formula & space group & system & method & remark & result & measured \\
\hline
L21 Co2TaGa & - & (1 1 1) face & DFT (r2SCAN) & - & work function φ 4.75 eV & - \\
Li3BP2O8 & P-1 & element: Li, temperature: 600, vacancies: 2 & PET-MAD, by classical dynamics & - & log₁₀ σ_Li (ionic, 600 K, 2% of Li sites vacant, universal-potential MD, value or upper limit) -1.53 S/cm; activation energy of lithium self-diffusion with 2% vacancies on the lithium sublattice from molecular dynamics with a universal machine-learning interatomic potential 0.46 eV & - \\
Sr8Cu3In4N5 & Immm & - & DFT (r2SCAN) & - & calculated density 5.26 g/cm^3; decomposition energy (negative if stable) -8 meV/atom; cohesive energy (E_coh) 3.61 eV atom⁻¹; density of states at the Fermi energy 0.15 per eV per atom & density = 5.26 g/cm³ (orthorhombic, single crystal, calculated from X-ray cell) \\
TiFe14Ga & Cmmm & - & DFT (r2SCAN) & - & calculated density 7.76 g/cm^3; decomposition energy (negative if stable) 11 meV/atom; cohesive energy (E_coh) 4.62 eV atom⁻¹; density of states at the Fermi energy 0.55 per eV per atom & - \\
CaIn3 & Pm-3m & (1 1 1) face & DFT (r2SCAN) & - & work function φ 3.66 eV & - \\
zirconium monosulfide & P4/nmm & (0 0 1) face & DFT (r2SCAN) & - & work function φ 3.35 eV & - \\
Bi5In2O12 & C2/m & (2 0 -1) face & r2SCAN+rVV10 & - & E_surf 0.66 J m-2 & - \\
LuV2O6 & P-1 & - & r2SCAN+U & - & calculated density 5.89 g/cm^3; decomposition energy (negative if stable) 65 meV/atom & - \\
SrInI3 & Cmcm & (041) surface & r2SCAN+rVV10 & perhaps lowered by a distortion & E_surf 0.22 J m-2 & - \\
Ba2PbO3 & P21/c & (1 1 -1) face & DFT (r2SCAN) & - & E_surf 0.42 J m-2 & - \\
FeNiSb4 & P2/m & - & PBEsol+DMFT at 600 K with a fixed double counting, paramagnetic & - & paramagnetic DMFT band gap 0.0 eV; mass enhancement m*/m from DFT+DMFT 2.12; DMFT electronic specific heat coefficient per formula unit 21.3 mJ/(mol K²); largest single-axis instantaneous local moment from dynamical mean-field theory 1.78 Bohr magnetons; DMFT local moment m_loc on long timescales 0.73 Bohr magnetons & - \\
Ca2In & Pnma & - & DFT (r2SCAN) & - & computed E_g 0.00 eV & - \\
ordered MgSe0.75S0.25 & R3m & - & DFT (r2SCAN) & - & bulk modulus B_0 52 GPa & - \\
Ca2CuZn2P3 & P63/mmc & - & AMSET (on r2SCAN's bands) & - & μ_e in the photovoltaic cell 92.4 cm²/(V s); μ_h in the photovoltaic cell 165.2 cm²/(V s) & - \\
Na2ZrTeO6 & P21/c & - & hybrid DFT (HSE06) & - & computed E_g 4.68 eV & - \\
CaW2O7 & Cmc21 & - & G0W0 with spin-orbit coupling & - & computed E_g 3.17 eV & - \\